With PET-OMat-S (machine-learned potential), we obtain for GaAlBi2 (space group Pmm2, no. 25) an E_f of 0.08 eV atom⁻¹.

Calculations on Ca3Fe2O5Br2 (space group I4/mmm, no. 139) with WC (remark: doubtful: it includes the strain energy of another functional's geometry) yield an E_f of -2.33 eV atom⁻¹.

Calculations on FePdNi (space group P-6m2) with PBEsol yield an E_f of 0.03 eV atom⁻¹.

With PBEsol, we obtain for Ti5Co4Pt (space group P4/mmm, no. 123) a volumetric mass density of 8.443 g cm⁻³, a mean nearest-neighbour distance of 2.555 Å, an a-axis length of 2.882 Å and a ⟨d⟩ from the Pt site to its 12 NNs of 2.806 Å.